When BeCs₂O₂(010) (C2/m, No. 12) (thickness t = 8.8 Å) is calculated with MACE-MPA-0 (machine-learned potential), the γ_surf is 0.17 J m-2.
When a 2D slab of Ge₂SeTe (P2₁/m, No. 11) (N = 2 layers) is calculated with rev-vdW-DF2, the energy of cleavage is 0.49 J m-2.
We ran r2SCAN+D3(BJ) on AlCu₃Nb₂(101̄0) (P6₃/mmc, No. 194) (thickness t = 4.3 Å) (remark: doubtful) and found that its DOS within ~0.2 eV of EF is 0.644 states/eV per atom.
When the (010) surface of Sr2Ni2As2N (C2/m) (5.9 Å film) is calculated with r2SCAN+rVV10, the γ_surf is 1.23 J m-2.
When SnPbSTe (Cm, No. 8) is calculated with PBEsol, the compression modulus is 39 GPa.
We ran HSE06 on carbon incorporated on the nitrogen sublattice (site 2 of 3) in Ca₃N₂ (C2/m, No. 12) (substitution level 1/12) and found that its lattice parameter a is 14.88 angstrom, its b-axis length is 3.810 angstrom, its unit-cell edge length c is 9.354 angstrom, its average distance from the impurity site to the 7 nearest atoms is 2.616 angstrom and its volume change per atom is 1.397 %.
We ran BEEF-vdW on ZrReS4 (C2/m) (remark: doubtful: it includes the strain energy of another functional's geometry) and found that its enthalpy of formation is -0.92 eV atom⁻¹.
When GaPtZr₄(100) (I422, No. 97) (thickness t = 13.3 Å) is calculated with HSE06, the vacuum work function is 3.19 eV.
When a (101̄1) surface slab of Y₂La₃ (~9 Å thick ({733} of the parent cubic lattice), outermost Y replaced by Lu) is calculated with HISS, the computed band gap is 0.00 eV.
When Zr₃HfN (Pm3̄m, No. 221) is calculated with SCAN+rVV10, the DOS within ~0.4 eV of EF is 0.824 states/eV per atom.
When the (100) surface of Ir2Pt (I4/mmm) (8.2 Å film) is calculated with PBEsol, the DOS within ~0.2 eV of EF is 1.325 states/eV per atom.
We ran PBEsol on the (11-20) surface of Ni7Cu2 (P-31m) (8.5 Å film) and found that its γ_surf is 2.52 J m-2.